Simulation summary

Within vdW-DF3-opt2, RhRuZr4 (space group P4/mmm, No. 123) is found to have a density of states within about 0.4 eV of the Fermi energy of 0.848 states/eV per atom. Within DFT (LDA), cubic ZrCaF6 (space group Fm-3m, No. 225) is found to have a static dielectric constant of 5.7. Within DFT (PBEsol), Ga2InAlAs3Sb (space group Amm2, No. 38) ((001) in-plane biaxial strain of +1.5%) is found to have a volume of 25.9 Å³/atom. Within hybrid DFT (HSE06), WYMgBaO6 (space group Cm, No. 8) is found to have a density of states within about 0.2 eV of the Fermi energy of 0.293 states/eV per atom, a G_H of 71.50 GPa, a Hill Young's modulus E_H of 184.1 GPa, a Poisson's ratio ν_H in the Hill approximation of 0.287, a longitudinal sound velocity v_l (polycrystalline) of 5.999 km/s and a speed of sound (shear waves, polycrystal) of 3.278 km/s. Within DFT (PBEsol), β-Al2TiO5 (space group Cmcm) is found to have a frequency of the lowest Γ-point optical mode (negative values denote imaginary frequencies) of 169.3 cm^-1, an average high-frequency dielectric constant of 4.157 and a mean long-wavelength refractive index of 2.039. In experiments on it, the refractive index is 2.06 (at 589 nm, greatest principal value). Within PET-OMat-S (machine-learned potential), BiZn4CsAs2 (space group P4/mmm, No. 123) (-2% [001] uniaxial strain) (remark: without LO-TO splitting) is found to have a maximum zone-center phonon frequency (no LO-TO splitting) of 199 cm^-1. Within DFT (r2SCAN), Cs2TiCl4Br2 (space group C2/m) is found to have a mean bond length between the Ti site and its 6 nearest neighbours of 2.411 Å. Within r²SCAN+D3(BJ), Cd2Na2RbKTe4 (space group C222, No. 21) is found to have an electron band mass of 0.18 mₑ.